Crystal, Symmetry, Theory, Surface energy σ [J/m²]
Sn2SeS (100) surface, #11, DFT-r2SCAN, 0.1